Within r2SCAN, orthorhombic IrLa [Pnma, orthorhombic] is found to have a reflectance (λ = 450 nm) of 61 %, a reflectance (λ = 550 nm) of 61 %, a reflectance (λ = 633 nm) of 62 % and a reflectance (λ = 650 nm) of 62 %.

tetragonal InPdSc2 [P4/mmm, tetragonal] was studied in r2SCAN, where its reflectance (λ = 450 nm) equals 39 %, its reflectance (λ = 550 nm) equals 46 %, its reflectance (λ = 633 nm) equals 49 % and its reflectance (λ = 650 nm) equals 50 %.

hexagonal ordered Sc5Ge1.5Si1.5 [P-62m, hexagonal] was studied in r2SCAN, where its reflectance (λ = 450 nm) equals 46 %, its reflectance (λ = 550 nm) equals 52 %, its reflectance (λ = 633 nm) equals 51 % and its reflectance (λ = 650 nm) equals 51 %.

tetragonal Ga3ZnIr4Y2 [P-4m2, tetragonal] was studied in r2SCAN, where its reflectance (λ = 450 nm) equals 56 %, its reflectance (λ = 550 nm) equals 55 %, its reflectance (λ = 633 nm) equals 57 % and its reflectance (λ = 650 nm) equals 57 %.

Within r2SCAN, hexagonal GaSc4C2Sb [P-6m2, hexagonal] is found to have a reflectance (λ = 450 nm) of 42 %, a reflectance (λ = 550 nm) of 50 %, a reflectance (λ = 633 nm) of 55 % and a reflectance (λ = 650 nm) of 56 %.

Within r2SCAN, hexagonal InAgCa [P-62m, hexagonal] is found to have a reflectance (λ = 450 nm) of 55 %, a reflectance (λ = 550 nm) of 67 %, a reflectance (λ = 633 nm) of 72 % and a reflectance (λ = 650 nm) of 71 %.

Rb2AgCl2F2 [I4/mmm] was studied in r2SCAN, where its reflectance (λ = 450 nm) equals 7 %, its reflectance (λ = 550 nm) equals 7 %, its reflectance (λ = 633 nm) equals 7 % and its reflectance (λ = 650 nm) equals 7 %.

Within r2SCAN, tetragonal Ga2CuPd9 [P4/mmm, tetragonal] is found to have a reflectance (λ = 450 nm) of 56 %, a reflectance (λ = 550 nm) of 64 %, a reflectance (λ = 633 nm) of 65 % and a reflectance (λ = 650 nm) of 65 %.

Within r2SCAN, hexagonal RuCaB [P-6m2, hexagonal] is found to have a reflectance (λ = 450 nm) of 47 %, a reflectance (λ = 550 nm) of 52 %, a reflectance (λ = 633 nm) of 48 % and a reflectance (λ = 650 nm) of 47 %.

Within r2SCAN, tetragonal Rh3WMg2 [P4/mmm, tetragonal] is found to have a reflectance (λ = 450 nm) of 53 %, a reflectance (λ = 550 nm) of 58 %, a reflectance (λ = 633 nm) of 64 % and a reflectance (λ = 650 nm) of 64 %.

La2Rh2Sn [C2/c] was studied in r2SCAN, where its reflectance (λ = 450 nm) equals 49 %, its reflectance (λ = 550 nm) equals 49 %, its reflectance (λ = 633 nm) equals 52 % and its reflectance (λ = 650 nm) equals 52 %.

Within r2SCAN, tetragonal MnAgSeF2 [P4/mmm, tetragonal] is found to have a reflectance (λ = 450 nm) of 9 %, a reflectance (λ = 550 nm) of 5 %, a reflectance (λ = 633 nm) of 53 % and a reflectance (λ = 650 nm) of 55 %.

trigonal ZrMg [P-3m1, trigonal] was studied in r2SCAN, where its reflectance (λ = 450 nm) equals 62 %, its reflectance (λ = 550 nm) equals 60 %, its reflectance (λ = 633 nm) equals 67 % and its reflectance (λ = 650 nm) equals 66 %.

Within r2SCAN, tetragonal Al4Pt3MgLa2 [P-4m2, tetragonal] is found to have a reflectance (λ = 450 nm) of 50 %, a reflectance (λ = 550 nm) of 52 %, a reflectance (λ = 633 nm) of 56 % and a reflectance (λ = 650 nm) of 57 %.

tetragonal Pd5ScCa4 [P4/mmm, tetragonal] was studied in r2SCAN, where its reflectance (λ = 450 nm) equals 44 %, its reflectance (λ = 550 nm) equals 62 %, its reflectance (λ = 633 nm) equals 72 % and its reflectance (λ = 650 nm) equals 72 %.

Within r2SCAN+rVV10, BaMnZnP [P4/nmm] is found to have a reflectance (λ = 450 nm) of 41 %, a reflectance (λ = 550 nm) of 38 %, a reflectance (λ = 633 nm) of 41 % and a reflectance (λ = 650 nm) of 43 %.

Within r2SCAN, ScMgCu10 [Pmmm] is found to have a reflectance (λ = 450 nm) of 59 %, a reflectance (λ = 550 nm) of 64 %, a reflectance (λ = 633 nm) of 67 % and a reflectance (λ = 650 nm) of 67 %.

ZrTaMn4 [R3m] was studied in r2SCAN, where its reflectance (λ = 450 nm) equals 53 %, its reflectance (λ = 550 nm) equals 54 %, its reflectance (λ = 633 nm) equals 56 % and its reflectance (λ = 650 nm) equals 55 %.

trigonal GaZn2Sc3 [P-3m1, trigonal] was studied in r2SCAN, where its reflectance (λ = 450 nm) equals 50 %, its reflectance (λ = 550 nm) equals 52 %, its reflectance (λ = 633 nm) equals 55 % and its reflectance (λ = 650 nm) equals 55 %.

SrIr2Zn2B [P4/mmm] was studied in r2SCAN, where its reflectance (λ = 450 nm) equals 42 %, its reflectance (λ = 550 nm) equals 35 %, its reflectance (λ = 633 nm) equals 45 % and its reflectance (λ = 650 nm) equals 46 %.

tetragonal Sn2AgCa [I4/mmm, tetragonal] was studied in r2SCAN, where its reflectance (λ = 450 nm) equals 74 %, its reflectance (λ = 550 nm) equals 73 %, its reflectance (λ = 633 nm) equals 76 % and its reflectance (λ = 650 nm) equals 76 %.

Within r2SCAN, tetragonal Al4RhMg2Ge2 [I4/mmm, tetragonal] is found to have a reflectance (λ = 450 nm) of 63 %, a reflectance (λ = 550 nm) of 54 %, a reflectance (λ = 633 nm) of 51 % and a reflectance (λ = 650 nm) of 51 %.

rhombohedral Y8P3NSe4 [R-3m, rhombohedral] was studied in r2SCAN, where its reflectance (λ = 450 nm) equals 25 %, its reflectance (λ = 550 nm) equals 15 %, its reflectance (λ = 633 nm) equals 16 % and its reflectance (λ = 650 nm) equals 19 %.

Within r2SCAN, Rh6ZnGa5 [Cmmm] is found to have a reflectance (λ = 450 nm) of 48 %, a reflectance (λ = 550 nm) of 47 %, a reflectance (λ = 633 nm) of 45 % and a reflectance (λ = 650 nm) of 46 %.